First-principles data

tetragonal Y2AgCu3 (space group P4mm) was studied in LAK (remark: doubtful: it includes the strain energy of another functional's geometry), where its energy of formation equals -0.11 eV per atom. rhombohedral PtNi3O6 (space group R3) ((0001) plane strained biaxially by +2%) was studied in DFT (r2SCAN) (remark: without LO-TO splitting), where its top optical phonon equals 618 cm⁻¹. Within DFT (r2SCAN), hexagonal ordered Si0.5Ge0.5 (space group P-6m2) (remark: doubtful: two programs disagree under PBEsol) is found to have a mean lattice thermal conductivity at 300 K of 84.81 W/(m K) and a lattice thermal conductivity along the c axis at 300 K of 67.74 W/(m K). HgF2 (space group Fm-3m) was studied in DFT (r2SCAN), where its shear modulus (Hill average) equals 19.99 GPa, its Young's modulus (Hill average) equals 56.46 GPa, its elastic constant C11 equals 158.4 GPa, its elastic constant C12 equals 80.81 GPa, its elastic constant C44 equals 12.40 GPa and its highest zone-centre vibration of the computed cell equals 375.0 cm⁻¹.